Calculated properties

| formula | system | functional | remark | lg(r_net / s⁻¹) per site, competing pathways excluded, T = 250 °C | lg(r_net / s⁻¹) per site, competing pathways excluded, T = 400 °C | lg(r_net / s⁻¹) per site, competing pathways excluded, T = 550 °C |
|---|---|---|---|---|---|---|
| bare Mo(110) | reaction MoCl5 → MoCl4* + Cl* at a full inhibitor layer of p-toluidine (bound by toluidine → C7H8N* + ½ H2; 2.0 per nm²), less one molecule per cell,, 1.54 nm² cell, gas at 10 Pa | transition-state theory on optB88-vdW//r²SCAN+rVV10 | not checked against measurements; an upper limit; other bonds change too; with estimated vibrations | 4.1 | 4.1 | 4.0 |